trigonal ordered CdCl1.5Br0.5 [P3m1]
functional: HSE06@PBE
calculated minimum direct band gap: 3.997 eV

MoSeTe, isolated sheet, strained +1.2% along both in-plane axes
functional: GGA-PBEsol
remark: doubtful
ionisation energy: 5.58 eV

Sc3In2N5 [I4/mmm]
functional: r²SCAN
Debye temperature (elastic): 675.8 K

cubic perovskite CsMgF3, +1.6% equibiaxial strain in (001)
functional: HSE06@PBE
calculated minimum direct band gap: 8.971 eV

monoclinic SnCdO2 [Cm], at the lattice parameters of SnGeO2
functional: HSE
calculated bandgap: 1.05 eV

trigonal ordered Ga0.5Al0.5N [P3m1], at the lattice parameters of InAlN2
functional: r2SCANh
calculated bandgap: 2.58 eV

Mn3PO4F3 [R3]
functional: PBE+U
E_f: -2.58 eV/atom

GeF2 [Pnma]
functional: GLLB-SC
effective mass of electrons: 1.00 m0